Calculated properties

compound & symmetry & theory & result \\
\hline
cubic Br6 Cs2 Ga1 V1 & Fm-3m & r²SCAN+U+rVV10 & energy separation to the next valence band of the same spin 0.46 eV \\
rhombohedral Ca13 F43 Sc6 & R3 & r2SCAN meta-GGA & heat of formation -4.22 eV atom⁻¹ \\
monoclinic Ga1 Y2 Zn2 & C2/m & r2SCAN meta-GGA & plasma energy 2.59 eV; √⟨v_F²⟩ 2.78 ×10⁵ m/s; ρλ 23.1 ×10⁻¹⁶ Ω m²; lowest free-carrier plasma energy 2.13 eV; highest plasma frequency ωp in any direction 3.06 eV; ρλ along the most favorable axis 18.2 ×10⁻¹⁶ Ω m² \\
tetragonal Al9 Mg1 Sc2 & P4/mmm & r2SCAN meta-GGA & unscreened Drude ħω_p 5.61 eV; lowest principal unscreened plasma frequency 5.24 eV; lowest bulk plasmon energy 15.32 eV; −ε′/ε″ (633 nm) 0.09; fraction of incident sunlight absorbed by an opaque specimen 33 %; luminous transmittance T_lum for a 10 nm thin film 10 % \\
fluorite-type RaF2 & - & r²SCAN shifted to the HSE06 gap+SOC & long-wavelength limit of the optical refractive index n∞ 1.52; optical dielectric constant 2.33; refractive index at a wavelength of 589 nm 1.53; Abbe number Vd 89; energy at which direct absorption first reaches 1 per micrometre 7.98 eV; calculated onset–gap separation (E_onset − E_gap) 0.27 eV \\
orthorhombic La1 Mg1 Rb1 Se3 & Cmcm & r²SCAN+rVV10 & mean Bader effective charge QB of Rb 0.82 e; mean Bader effective charge QB of La 1.85 e; mean Bader effective charge QB of Mg 1.63 e; mean Bader effective charge QB of Se -1.43 e \\
orthorhombic La6 Mg1 Si2 & Immm & r2SCAN meta-GGA & calculated electronic band gap 0.00 eV \\
triclinic C16H17ClN4OS & P-1 & r²SCAN+rVV10 & mean Bader effective charge QB of C 0.25 e; mean Bader effective charge QB of H 0.10 e; mean Bader effective charge QB of O -1.21 e; mean Bader effective charge QB of N -1.09 e; mean Bader effective charge QB of S 0.19 e; mean Bader effective charge QB of Cl -0.25 e \\
rhombohedral Al6 Au1 La2 Si4 & R-3m & r2SCAN meta-GGA & V/N 20.9 Å³ per atom \\
rhombohedral N2 Na1 Ni1 O6 & R-3 & r²SCAN+U & magnetic polarization J 0.11 T; spin polarization at the Fermi level -100 % \\
orthorhombic Cu3 Pt1 Y4 & Pmm2 & r2SCAN meta-GGA & maximum ρλ over the transport axes 29.9 ×10⁻¹⁶ Ω m² \\
Ag2SbTe3 & Immm & r²SCAN+rVV10 & C11 91.9 GPa; C12 34.5 GPa; C13 57.8 GPa; C22 128 GPa; C23 35.5 GPa; C33 85.7 GPa \\